Calculated properties

When rhombohedral Mg2Zn7 (R-3m, no. 166) is calculated with r2SCAN meta-GGA, the average volume per atom is 15.9 Å³ per atom.

We ran r²SCAN+rVV10 on Hg3BeS4 (Pmn21) and found that its average volume per atom is 22.1 Å³ per atom.

When orthorhombic La4Rh3Si (Pmm2, no. 25) is calculated with r2SCAN meta-GGA, the average volume per atom is 24.4 Å³ per atom.

When trigonal Al2IrO6 (P321, no. 150) is calculated with r2SCAN meta-GGA, the average volume per atom is 9.4 Å³ per atom.